Crystal & Symmetry & Functional & Result \\
\hline
HfRh$_4$Zn$_2$Al & P4/mmm & DFT (r2SCAN) & avg. Bader charge (Hf) 1.74 e; avg. Bader charge (Rh) -1.10 e; avg. Bader charge (Zn) 0.36 e; avg. Bader charge (Al) 1.95 e \\
Ga$_2$AtBr & C2/m & r²SCAN+rVV10 & formation enthalpy -0.42 eV atom⁻¹ \\
LaRhIr$_2$Ga$_4$ & R$\bar{3}$m & DFT (r2SCAN) & NN Rh–Ga separation 2.54 angstrom; NN Ir–Ga separation 2.57 angstrom; NN La–Ga separation 3.11 angstrom \\
Cs$_2$SrVI$_6$ & Fm$\bar{3}$m & hybrid DFT (HSE06) & computed minimum direct energy gap 3.67 eV; computed fundamental gap including spin–orbit effects 3.64 eV \\